DFT results

Ga1 P1 Se4 (P-42c) by optB86b-vdW → net spin moment 0.00 μ_B/atom
As1 Ni1 Sc2 (Amm2) by r2SCAN+rVV10 → net spin moment 0.00 μ_B/atom